Computed values

reaction Rh(EtCp)(cod)* → Rh(EtCp)* + cod* on Rh(111) precovered with 7.6 O per nm², 1.57 nm² cell, cod: 1,5-cyclooctadiene
functional: harmonic transition-state theory on RPBE//rev-vdW-DF2
remark: includes a transfer of charge that depends on the cell, and is probably overstated; the layer has a lower arrangement that the search missed; the search may have missed a lower arrangement of the layer; the path may rise further; only an estimate, as no saddle converged; may be too fast, as any rise to the separated fragments isn't counted; the reactant is unbound in this method, so this means little
log10(k_1/s⁻¹), forward step, T = 200 °C: -4.0
log10(k_1/s⁻¹), forward step, T = 300 °C: -1.0
log10(k_1/s⁻¹), forward step, T = 400 °C: 1.2